Formula; Space group; Case; Functional; Remark; Result
Ir1 O4 Ru1; I4_1md; -; r2SCAN meta-GGA; -; "largest spin magnetic moment in an atom-centered sphere 0.68 Bohr magnetons; average spin splitting in the highest 1 eV of occupied states 0.102 eV; splitting between spin-up and spin-down bands averaged over the bottom 1 eV of empty states 0.11 eV; maximum spin polarisation of the current 72 %; min E(other magnetic orders) − min E(altermagnetic orders) 25 meV per magnetic atom"
F6 Ni1 Rb2 Rh1; I4/mmm; -; r2SCAN+U; -; in-plane (ab) hole effective mass 1.4 m_e
AgHfVO5; C2/c; -; r2SCAN meta-GGA; -; "slope of Eg versus pressure -28.1 meV/GPa; calculated bandgap volume deformation potential αV 1.17 eV; bulk modulus (K) 41.9 GPa"
SrMgPt2Al2; P-3m1; -; r2SCAN meta-GGA; -; "average Sr Bader charge 1.43 e; average Mg Bader charge 1.60 e; average Pt Bader charge -3.05 e; average Al Bader charge 1.54 e"
RhTaO4; I41md; -; HSE06 hybrid DFT; -; calculated band gap Eg 2.74 eV
As1 Ba2 Sb2; Immm; -; r2SCAN+rVV10; -; "number of 5p electrons per barium atom in filled states 6.0; EF-referenced center of mass of the occupied Ba 5p partial DOS -13.64 eV; number of 5s electrons per antimony atom in filled states 1.8; EF-referenced center of mass of the occupied Sb 5s partial DOS -8.74 eV; number of 5p electrons per antimony atom in filled states 4.1; EF-referenced center of mass of the occupied Sb 5p partial DOS -2.03 eV"
C12H10BiCl3N2; P-1; -; r2SCAN + SOC; -; "SOC-induced valence-band spin splitting 0.00 meV; linear-in-k valence-band spin-splitting parameter 0.00 eV Å; magnitude of the conduction-band spin splitting 0.00 meV; conduction band spin splitting parameter αc 0.00 eV Å"
Ga1 Mo2 Ru3; P4/mmm; -; r2SCAN meta-GGA; -; "unscreened free-electron (Drude) plasma energy 6.60 eV; lowest unscreened intraband plasma energy over electric-field directions 4.65 eV; solar absorptivity of the opaque material 35 %; daylight transmittance of a 10 nm film 11 %; bandwidth of hyperbolic dispersion 0.00 eV; interband ε2 averaged over 800–2500 nm 34"
Be1 Hg1 Te2; P-4m2; -; r2SCAN + SOC; -; "SOC-induced valence-band spin splitting 0.00 meV; linear-in-k valence-band spin-splitting parameter 0.12 eV Å; magnitude of the conduction-band spin splitting 6 meV; conduction band spin splitting parameter αc 0.26 eV Å"
CsTl3In2Cl6; C2/m; -; r2SCAN+rVV10; -; "effective mass of holes in the b direction 0.71 m_e; hole effective mass at 10° from the c axis 1.1 m_e; hole mass 10° off the bc-plane normal 3.4 m_e"
Al4 Ca2 In1 Pt3; P-4m2; -; r2SCAN meta-GGA; -; "unscreened free-electron (Drude) plasma energy 5.16 eV; lowest unscreened intraband plasma energy over electric-field directions 3.58 eV; lowest bulk plasmon energy 13.96 eV; −Re(ε)/Im(ε) at a wavelength of 633 nm 0.81; solar absorptivity of the opaque material 31 %; daylight transmittance of a 10 nm film 32 %"
Ag4 As3 Ba2 Bi1; P-4m2; -; r2SCAN+rVV10; -; "Ag–As nearest-neighbor distance 2.57 Å; Ag–Bi nearest-neighbor distance 2.85 Å; Ba–As nearest-neighbor distance 3.47 Å"
LaNiRhSnAs; P4/nmm; 119Sn Mössbauer spectrum; r2SCAN meta-GGA; -; "Sn IS vs. CaSnO3 or SnO2 1.61 mm/s; Sn quadrupole splitting 0.85 mm/s; Vzz at the Sn nucleus -10.2 ×10²¹ V/m²; asymmetry parameter η of the Sn EFG tensor 0.00"
Cu4 Nb5 Si4; I4/m; -; r2SCAN meta-GGA; -; "real part ε1 of the complex permittivity for 633 nm light 3.5; imaginary permittivity ε″ at 633 nm 21"
Ca2Mo2Si2C; C2/m; -; r2SCAN meta-GGA; -; "average Ca Bader charge 1.39 e; average Mo Bader charge 0.40 e; average Si Bader charge -1.00 e; average C Bader charge -1.59 e"
Al3 Ba3 In8; C2/m; -; r2SCAN meta-GGA; -; "5d-projected local density of states at the Fermi level per eV per barium atom 0.44; 5s-projected local density of states at the Fermi level per eV per indium atom 0.083; 5p-projected local density of states at the Fermi level per eV per indium atom 0.31; 3p-projected local density of states at the Fermi level per eV per aluminum atom 0.26"
PrOs2B2; Fddd; -; r2SCAN meta-GGA; -; "C_abs/V of a small sphere in water (400–700 nm) 14 μm²/μm³; C_abs/V of a small sphere in water (700–1350 nm) 4.3 μm²/μm³"
ZrNbO4; C2/m; -; r2SCAN meta-GGA; -; "conduction-band effective mass along b 0.86 m_e; electron effective mass at 14° from the normal to the ab plane 1.7 m_e; me* (14° from [100]) 3.3 m_e"
Fe1 Hg1 Np1 O6; P4_2nm; -; r2SCAN+U; -; formation energy per atom -1.84 eV/atom
KPt4Ge4; I422; -; r2SCAN meta-GGA; -; calculated band gap Eg 0.00 eV
Bi2 Pd9 Zr1; P4/mmm; -; r2SCAN meta-GGA; metallic, and in good metals electrons carry most of the heat; "ratio of bulk modulus to shear modulus 3.60; speed of longitudinal sound waves 4.13 km/s; shear wave velocity 1.86 km/s; average sound velocity 2.10 km/s; Debye temperature (ΘD) 244 K; theoretical minimum κL 0.66 W m⁻¹ K⁻¹"
Ga1 Ir2 Sr2; C2/c; -; r2SCAN meta-GGA; -; formation energy per atom -0.50 eV/atom
Fe2 Ta1 Ti1; P4/mmm; -; r2SCAN meta-GGA; -; "average Ti Bader charge 1.30 e; average Ta Bader charge 0.75 e; average Fe Bader charge -1.02 e"
CsKSiSeS2; C2/m; -; r2SCAN+rVV10; -; "effective mass of electrons at an angle of 17° to [101] 0.69 m_e; conduction-band effective mass along b 0.86 m_e; effective mass of electrons at an angle of 5° to [10−1] 4.1 m_e"